Computed values

[r²SCAN] amorphous InGaZnO_x (In/Ga/Zn molar ratio 1/4/1), Ga atom (bonded to 4 O; 3.25 Å from the defect) at an O vacancy holding two H (charge 0; as two H on metals; the missing O was bonded to 3 Ga; nearest metals Ga at 1.8 Å, Ga at 2.0 Å, Ga at 2.4 Å, Ga at 2.8 Å and Zn at 3.2 Å) (remark: such values missed their lab check; a learned potential made the glass; the sign means little, as η is near 1): ⁷¹Ga quadrupolar coupling constant C_Q = -23.1 MHz, asymmetry ηQ of the quadrupole coupling tensor = 0.91
[HSE06 on r²SCAN geometries] amorphous InGaZnO_x (In/Ga/Zn molar ratio 1/3/2), Ga atom (bonded to 5 O at 1.90 to 2.05 Å), no defects, quench #1 (remark: such values missed their lab check; a learned potential made the glass): ⁷¹Ga quadrupolar coupling constant C_Q = 19.1 MHz
[r²SCAN] amorphous InGaZnO_x (In/Ga/Zn molar ratio 1/2/1), Ga atom (bonded to 4 O; to 5 O without the defect; 2.37 Å from the defect) at an O vacancy holding one H (charge -1; as H on metal; the missing O was bonded to 1 In, 2 Ga and 1 Zn; nearest metals Zn at 1.8 Å, In at 2.2 Å, Ga at 2.4 Å, Ga at 3.1 Å and Zn at 3.4 Å) (remark: such values missed their lab check; a learned potential made the glass; it may ionize in a larger cell; metals trap two of the electrons, and in HSE06 such forms are almost never as stable as charge +1): ⁷¹Ga quadrupolar coupling constant C_Q = 22.4 MHz, asymmetry ηQ of the quadrupole coupling tensor = 0.67
[r²SCAN] InGaZnO₄ in the amorphous phase, Ga atom (bonded to 4 O; to 5 O without the defect; 2.09 Å from the defect) at an O vacancy holding two H (charge +2; as one H on metal and a hydroxyl; the missing O was bonded to 1 In and 2 Ga; nearest metals Ga at 1.9 Å, Ga at 2.1 Å, In at 2.3 Å, Zn at 2.9 Å and Zn at 3.1 Å) (remark: such values missed their lab check; a learned potential made the glass; includes a lasting rearrangement of the glass): ⁷¹Ga quadrupolar coupling constant C_Q = 20.1 MHz, asymmetry ηQ of the quadrupole coupling tensor = 0.54